Computed values

hexagonal ordered Si$_{0.5}$Ge$_{0.5}$ (No. 194) / PW91 (remark: doubtful: it includes the strain energy of another functional's geometry) / energy relative to the R$\bar{3}$m phase 379.3 meV/atom